Simulation summary

yttrium monoaluminate (YAlO3) [No. 74] was studied in SevenNet-0 (machine-learned potential), where its lowest zone-center optical phonon frequency (negative if imaginary) equals 105.8 cm-1.
Within DFT-PBEsol, In4P2AsSb [P-4m2] (at 8 GPa) is found to have a lowest zone-center optical phonon frequency (negative if imaginary) of 14.17 cm-1.
KBiZr2O6 [No. 123] was studied in CHGNet 0.3.0 (machine-learned potential), where its lowest zone-center optical phonon frequency (negative if imaginary) equals -200.5 cm-1.
AuTa [P4/mmm] was studied in CHGNet 0.3.0 (machine-learned potential), where its lowest zone-center optical phonon frequency (negative if imaginary) equals 69.20 cm-1.